surface reaction CHCHO_ads → C₂H₂_ads + O_ads on single-crystal Ru(0001) by harmonic transition-state theory on optB88-vdW//rev-vdW-DF2 (remark: the same calculation in rev-vdW-DF2 missed its lab check on barriers) => log10 of the forward rate coefficient in s⁻¹ at 200 °C 2.2, log10 of the forward rate coefficient in s⁻¹ at 300 °C 4.0, log10 of the forward rate coefficient in s⁻¹ at 400 °C 5.3, log10 of the reverse rate constant in s⁻¹ at 300 °C, per site at unit coverages -4.8